DFT results

Crystal, Symmetry, experiment, Functional, Result
orthorhombic PrMg2Rh, No. 63, -, DFT (r2SCAN), mass per unit volume 5.36 g/cm3; formation energy ΔEcp relative to the most competing phases 3 meV/atom; density of states at the Fermi level 0.63 per eV per atom
tetragonal Sc2PdIn8, No. 123, -, DFT (r2SCAN), mass per unit volume 7.52 g/cm3; formation energy ΔEcp relative to the most competing phases 8 meV/atom; cohesive energy 3.27 eV/atom; density of states at the Fermi level 0.38 per eV per atom
Al3O3N, R-3m, "Al3O3N (cubic, Fd-3m): density 3.78 g/cm³ (calculated from lattice parameter)", DFT (r2SCAN), mass per unit volume 3.74 g/cm3; formation energy ΔEcp relative to the most competing phases 58 meV/atom; cohesive energy 6.21 eV/atom
tetragonal NbW4Si10, No. 139, -, DFT (r2SCAN), mass per unit volume 9.01 g/cm3; formation energy ΔEcp relative to the most competing phases 20 meV/atom; cohesive energy 6.00 eV/atom; density of states at the Fermi level 0.15 per eV per atom
ScTeSe, Cmcm, -, r2SCAN+rVV10, mass per unit volume 5.26 g/cm3; formation energy ΔEcp relative to the most competing phases 68 meV/atom; cohesive energy 4.57 eV/atom; density of states at the Fermi level 0.198 per eV per atom
orthorhombic Zr4Ga2S, No. 55, -, DFT (r2SCAN), mass per unit volume 6.13 g/cm3; formation energy ΔEcp relative to the most competing phases 233 meV/atom; cohesive energy 5.24 eV/atom; density of states at the Fermi level 0.78 per eV per atom
orthorhombic Co5Ga6, No. 71, -, DFT-PBEsol, mass per unit volume 8.83 g/cm3; formation energy ΔEcp relative to the most competing phases 5 meV/atom; density of states at the Fermi level 0.49 per eV per atom
monoclinic Ba8Bi4O3, No. 5, -, r2SCAN+rVV10, mass per unit volume 5.94 g/cm3; formation energy ΔEcp relative to the most competing phases 139 meV/atom; cohesive energy 4.18 eV/atom
hexagonal KNi2Ga9, No. 189, -, DFT (r2SCAN), mass per unit volume 6.19 g/cm3; formation energy ΔEcp relative to the most competing phases 43 meV/atom; cohesive energy 3.21 eV/atom; density of states at the Fermi level 0.34 per eV per atom
ZrCu4Si2, P42/mnm, -, DFT (r2SCAN), mass per unit volume 7.11 g/cm3; formation energy ΔEcp relative to the most competing phases -24 meV/atom; cohesive energy 4.76 eV/atom; density of states at the Fermi level 0.33 per eV per atom
Na2Cd2TeO6, C2/m, -, rev-vdW-DF2, mass per unit volume 5.39 g/cm3; formation energy ΔEcp relative to the most competing phases 22 meV/atom
trigonal BaIn3Sn2, No. 164, -, r2SCAN+rVV10, mass per unit volume 6.77 g/cm3; formation energy ΔEcp relative to the most competing phases 33 meV/atom; cohesive energy 3.23 eV/atom; density of states at the Fermi level 0.38 per eV per atom